When the reaction O-Si(SiCl3)Cl2* + N2H4 → O-Si(SiCl3)Cl(NHNH2)* + HCl (co-reactant's ligand exchange; following O-H* + Si2Cl6 → O-Si(SiCl3)Cl2* + HCl; the grafted Si is bonded to one O of the surface; SiCl3 = trichlorosilyl) on OH-terminated α-cristobalite SiO2(101) with 4.9 OH nm⁻² as single silanols (in-plane supercell area of 1.63 nm²) is calculated with r2SCAN+rVV10 (remark: not checked against measurements), the adsorption energy prior to reaction (negative values indicate binding) is -1.07 eV, the reaction energy with reactants and products at infinite separation is 0.02 eV, the reaction energy from separated reactants to separated products at the most favorable site found is -0.08 eV, the reaction energy from isolated reactants to adsorbed products (before desorption) is -0.39 eV and the ΔE_des (gaseous product) is 0.41 eV.